DFT results

Task: estimate the MACE-MPA-0 (machine-learned potential) result for Fe5 Pt2 [C2/m].
Answer: polycrystalline shear modulus in the Voigt-Reuss-Hill approximation 51.33 GPa, VRH-averaged elastic modulus E 141.6 GPa, Voigt-Reuss-Hill Poisson ratio ν_VRH 0.380, longitudinal acoustic velocity (polycrystalline average) 4.700 km/s, isotropic aggregate V_S 2.070 km/s and Debye temperature derived from elastic moduli 294.0 K

Task: estimate the PET-OMAD-S (machine-learned potential) result for B2AsSb [R3m] (on the lattice of B2PSb).
Answer: polycrystalline shear modulus in the Voigt-Reuss-Hill approximation 89.70 GPa, VRH-averaged elastic modulus E 225.3 GPa, elastic tensor component C11 283.4 GPa, elastic tensor component C12 94.64 GPa, elastic tensor component C13 77.10 GPa and elastic tensor component C33 321.8 GPa

Q: What does MACE-MPA-0 (machine-learned potential) give for Co1 Ni1 Pd1 Pt1 [P2/m]?
A: The polycrystalline shear modulus in the Voigt-Reuss-Hill approximation is 87.15 GPa, the VRH-averaged elastic modulus E is 228.4 GPa, the Voigt-Reuss-Hill Poisson ratio ν_VRH is 0.311, the longitudinal acoustic velocity (polycrystalline average) is 4.977 km/s, the isotropic aggregate V_S is 2.609 km/s and the Debye temperature derived from elastic moduli is 364.1 K.

Task: estimate the PET-OMat-S (machine-learned potential) result for Mn2Fe3Ni3 [R-3m].
Answer: polycrystalline shear modulus in the Voigt-Reuss-Hill approximation 108.1 GPa, VRH-averaged elastic modulus E 247.3 GPa, elastic tensor component C11 283.0 GPa, elastic tensor component C12 46.56 GPa, elastic tensor component C13 6.60 GPa and elastic tensor component C33 356.4 GPa

Q: What does MACE-MPA-0 (machine-learned potential) give for Co3 Pt1 Y4 [P4/mmm]?
A: The polycrystalline shear modulus in the Voigt-Reuss-Hill approximation is 42.54 GPa, the VRH-averaged elastic modulus E is 110.9 GPa, the elastic tensor component C11 is 147.4 GPa, the elastic tensor component C12 is 70.56 GPa, the elastic tensor component C13 is 63.06 GPa and the elastic tensor component C33 is 160.1 GPa.

Task: estimate the PET-OMat-S (machine-learned potential) result for Au4 Ta7 Ti1 [I4mm].
Answer: polycrystalline shear modulus in the Voigt-Reuss-Hill approximation 56.94 GPa, VRH-averaged elastic modulus E 154.6 GPa, elastic tensor component C11 292.9 GPa, elastic tensor component C12 100.7 GPa, elastic tensor component C13 149.4 GPa and elastic tensor component C33 241.8 GPa

Q: What does SevenNet-l3i5 (machine-learned potential) give for Co2 Ni1 Zn1 Zr4 [R-3m]?
A: The polycrystalline shear modulus in the Voigt-Reuss-Hill approximation is 20.86 GPa, the VRH-averaged elastic modulus E is 59.56 GPa, the elastic tensor component C11 is 161.3 GPa, the elastic tensor component C12 is 123.6 GPa, the elastic tensor component C13 is 123.2 GPa and the elastic tensor component C33 is 170.3 GPa.

Q: What does MACE-MPA-0 (machine-learned potential) give for B2 O1 Ti3 [C2/m]?
A: The polycrystalline shear modulus in the Voigt-Reuss-Hill approximation is 120.6 GPa, the VRH-averaged elastic modulus E is 306.1 GPa, the Voigt-Reuss-Hill Poisson ratio ν_VRH is 0.269, the longitudinal acoustic velocity (polycrystalline average) is 9.085 km/s, the isotropic aggregate V_S is 5.105 km/s and the Debye temperature derived from elastic moduli is 764.2 K.

Task: estimate the PET-MAD-S 1.6+D3(BJ) (machine-learned potential) result for Ba3 Bi4 Sc2 [C2/m].
Answer: polycrystalline shear modulus in the Voigt-Reuss-Hill approximation 15.35 GPa, VRH-averaged elastic modulus E 37.76 GPa, Voigt-Reuss-Hill Poisson ratio ν_VRH 0.230, longitudinal acoustic velocity (polycrystalline average) 2.628 km/s, isotropic aggregate V_S 1.556 km/s and Debye temperature derived from elastic moduli 151.4 K

Q: What does MACE-MPA-0 (machine-learned potential) give for TiCuB [P-3m1]?
A: The polycrystalline shear modulus in the Voigt-Reuss-Hill approximation is 67.81 GPa, the VRH-averaged elastic modulus E is 175.6 GPa, the elastic tensor component C11 is 265.5 GPa, the elastic tensor component C12 is 75.16 GPa, the elastic tensor component C13 is 95.73 GPa and the elastic tensor component C33 is 218.4 GPa.

Q: What does PET-MAD-S 1.6+D3(BJ) (machine-learned potential) give for Be1 Hg3 Se2 Te2 [Cmm2]?
A: The polycrystalline shear modulus in the Voigt-Reuss-Hill approximation is 18.62 GPa, the VRH-averaged elastic modulus E is 49.65 GPa, the Voigt-Reuss-Hill Poisson ratio ν_VRH is 0.333, the longitudinal acoustic velocity (polycrystalline average) is 3.147 km/s, the isotropic aggregate V_S is 1.575 km/s and the Debye temperature derived from elastic moduli is 172.6 K.

Q: What does PET-OMat-S (machine-learned potential) give for Al1 Co1 Mn1 [I4mm] (remark: doubtful: it relaxed to a cell whose proportions differ from the given one's by over 8%)?
A: The polycrystalline shear modulus in the Voigt-Reuss-Hill approximation is 67.40 GPa, the VRH-averaged elastic modulus E is 172.3 GPa, the elastic tensor component C11 is 172.9 GPa, the elastic tensor component C12 is 98.78 GPa, the elastic tensor component C13 is 111.7 GPa and the elastic tensor component C33 is 177.7 GPa.

Q: What does PET-OMat-S (machine-learned potential) give for Co1 V5 [Cmmm]?
A: The polycrystalline shear modulus in the Voigt-Reuss-Hill approximation is 51.99 GPa, the VRH-averaged elastic modulus E is 142.9 GPa, the Voigt-Reuss-Hill Poisson ratio ν_VRH is 0.374, the longitudinal acoustic velocity (polycrystalline average) is 6.173 km/s, the isotropic aggregate V_S is 2.769 km/s and the Debye temperature derived from elastic moduli is 397.6 K.

Task: estimate the PBEsol result for Mn6GaGe [P4/mmm] (remark: not the ground state).
Answer: polycrystalline shear modulus in the Voigt-Reuss-Hill approximation 62.22 GPa, VRH-averaged elastic modulus E 169.8 GPa, elastic tensor component C11 260.9 GPa, elastic tensor component C12 163.9 GPa, elastic tensor component C13 201.7 GPa and elastic tensor component C33 219.9 GPa

Task: estimate the PBEsol result for B6 Ca1 [Pm-3m].
Answer: polycrystalline shear modulus in the Voigt-Reuss-Hill approximation 84.16 GPa, VRH-averaged elastic modulus E 213.4 GPa, elastic tensor component C11 440.4 GPa, elastic tensor component C12 9.61 GPa, elastic tensor component C44 39.40 GPa and Voigt-Reuss-Hill Poisson ratio ν_VRH 0.268
Experiment gives it a Young's modulus of 451.11 GPa (293 K).

Task: estimate the PET-OMat-S (machine-learned potential) result for PbGe4SiN8 [I-4].
Answer: polycrystalline shear modulus in the Voigt-Reuss-Hill approximation 85.93 GPa, VRH-averaged elastic modulus E 220.6 GPa, elastic tensor component C11 237.7 GPa, elastic tensor component C12 131.9 GPa, elastic tensor component C13 134.5 GPa and elastic tensor component C33 251.4 GPa